{"compound": "β-Si3N4(0001) with surface group densities of 6.0 nm⁻² (OH) and 6.0 nm⁻² (NH)", "system": "butanal adsorbed, 1.50 nm² cell, gas at 10 Pa", "method": "transition-state theory on rev-vdW-DF2//r2SCAN+rVV10", "remark": "not checked against measurements; the slab has a lower form", "log10 of the equilibrium fractional coverage of the molecular (non-dissociated) precursor state at 250 °C, ignoring its reactions": -6.8}
{"compound": "amorphous HfO2 surface with an OH density of 6.7 nm⁻²", "system": "tetrakis(ethylmethylamido)hafnium adsorbed on a full inhibitor layer of acetic acid (bound by AcOH + OH* → C2H3O2* + H2O; 6.7 per nm²), less one molecule per cell,, 1.19 nm² cell, gas at 10 Pa", "method": "transition-state theory on optB88-vdW//r2SCAN+rVV10", "remark": "not checked against measurements; crowded by its periodic images; one patch of a glass that a learned potential made; with estimated vibrations", "log10 of the equilibrium fractional coverage of the molecular (non-dissociated) precursor state at 250 °C, ignoring its reactions": -9.1}
{"compound": "amorphous WO3, OH coverage 4.1 nm⁻² (native WOx model)", "system": "bis(cyclopentadienyl)dihydridomolybdenum adsorbed, 1.46 nm² cell, gas at 10 Pa", "method": "transition-state theory on rev-vdW-DF2//r2SCAN+rVV10", "remark": "not checked against measurements; one patch of a glass that a learned potential made", "log10 of the equilibrium fractional coverage of the molecular (non-dissociated) precursor state at 250 °C, ignoring its reactions": -3.0}
{"compound": "clean tungsten (110) surface", "system": "MoCl5 adsorbed on a full inhibitor layer of butanoic acid (bound by nPrCOOH → C4H7O* + O* + ½ H2; 4.0 per nm²), 1.48 nm² cell, gas at 10 Pa", "method": "transition-state theory on rev-vdW-DF2//r2SCAN+rVV10", "remark": "not checked against measurements; with estimated vibrations", "log10 of the equilibrium fractional coverage of the molecular (non-dissociated) precursor state at 400 °C, ignoring its reactions": -6.8}
{"compound": "amorphous SiO2 surface with an OH density of 4.1 nm⁻²", "system": "RuO4 adsorbed on a full inhibitor layer of benzotriazole (bound by benzotriazole + OH* → C6H4N3* + H2O; 2.1 per nm²), less one molecule per cell,, 1.45 nm² cell, gas at 10 Pa", "method": "transition-state theory on rev-vdW-DF2//r2SCAN+rVV10", "remark": "not checked against measurements; one patch of a glass that a learned potential made; the reference layer relaxed to a lower form; the slab has a lower form; with estimated vibrations", "log10 of the equilibrium fractional coverage of the molecular (non-dissociated) precursor state at 250 °C, ignoring its reactions": -8.5}
{"compound": "hydroxylated monoclinic ZrO2(-111), with 4.5 bridging OH per nm²", "system": "tricarbonyl(trimethylenemethane)ruthenium adsorbed on a full inhibitor layer of butanethiol (bound by BuSH + OH* → C4H9S* + H2O; 3.0 per nm²), 1.33 nm² cell, gas at 10 Pa", "method": "transition-state theory on rev-vdW-DF2//r2SCAN+rVV10", "remark": "not checked against measurements; with estimated vibrations", "log10 of the equilibrium fractional coverage of the molecular (non-dissociated) precursor state at 250 °C, ignoring its reactions": -8.4}
{"compound": "clean ruthenium (0001) surface", "system": "MoO2Cl2 adsorbed on a full inhibitor layer of butanethiol (bound by BuSH → C4H9S* + ½ H2; 5.7 per nm²), less one molecule per cell,, 1.57 nm² cell, gas at 10 Pa", "method": "transition-state theory on optB88-vdW//r2SCAN+rVV10", "remark": "not checked against measurements; it binds more strongly between the inhibitors; the adsorbed precursor is ionized, so this holds only at about one per cell; with estimated vibrations", "log10 of the equilibrium fractional coverage of the molecular (non-dissociated) precursor state at 400 °C, ignoring its reactions": -5.4}
{"compound": "clean copper (111) surface", "system": "bis(ethylcyclopentadienyl)ruthenium adsorbed on a full inhibitor layer of 2,2,6,6-tetramethyl-3,5-heptanedione (enol) (bound by Hthd → C11H19O2* + ½ H2; 1.3 per nm²), 1.48 nm² cell, gas at 10 Pa", "method": "transition-state theory on rev-vdW-DF2//r2SCAN+rVV10", "remark": "not checked against measurements; the inhibitors move aside, over an unknown barrier; with estimated vibrations", "log10 of the equilibrium fractional coverage of the molecular (non-dissociated) precursor state at 250 °C, ignoring its reactions": -8.9}
{"compound": "clean molybdenum (110) surface", "system": "MoO2Br2 adsorbed on a full inhibitor layer of acetic acid (bound by AcOH → C2H3O* + O* + ½ H2; 3.9 per nm²), 1.54 nm² cell, gas at 10 Pa", "method": "transition-state theory on optB88-vdW//r2SCAN+rVV10", "remark": "not checked against measurements; with estimated vibrations", "log10 of the equilibrium fractional coverage of the molecular (non-dissociated) precursor state at 400 °C, ignoring its reactions": -0.8}
{"compound": "non-crystalline TiO2 with 4.1 OH nm⁻², on which O-H* + MoCl5 → O-MoCl4* + HCl has taken place", "system": "H2 adsorbed, 1.46 nm² cell, gas at 10 Pa", "method": "transition-state theory on optB88-vdW//r2SCAN+rVV10", "remark": "not checked against measurements; one patch of a glass that a learned potential made", "log10 of the equilibrium fractional coverage of the molecular (non-dissociated) precursor state at 250 °C, ignoring its reactions": -7.8}
{"compound": "bare TiN(100)", "system": "MoCl5 adsorbed on a full inhibitor layer of CF3COOH (bound by CF3COOH → C2O2F3* + ½ H2; 5.6 per nm²), less one molecule per cell,, 1.78 nm² cell, gas at 10 Pa", "method": "transition-state theory on rev-vdW-DF2//r2SCAN+rVV10", "remark": "not checked against measurements; with estimated vibrations", "log10 of the equilibrium fractional coverage of the molecular (non-dissociated) precursor state at 400 °C, ignoring its reactions": -11.2}
{"compound": "Si(100) (2×1) reconstructed surface with every dimer atom capped by one H", "system": "SiH2I2 adsorbed, 1.18 nm² cell, gas at 10 Pa", "method": "transition-state theory on r2SCAN+rVV10", "remark": "not checked against measurements", "log10 of the equilibrium fractional coverage of the molecular (non-dissociated) precursor state at 250 °C, ignoring its reactions": -10.3}